Calculated properties

According to B3LYP-D4/C-PCM with 12 explicit outer waters, aqueous [As(C3H3O4)2(OH)4]⁻ (octahedral, singlet, ligand bound by 2 carboxyl O, protonated at carboxyl O ×2; ligand, in any protonation state: malonate) has an average bond distance between As and the carboxyl O of the ligand of 1.982 angstrom, a d_avg(As–OH) of 1.804 angstrom, a number of solute–H···OH₂ hydrogen bonds to the outer waters of 3 and a number of solute–outer water hydrogen bonds with the solute as acceptor of 10.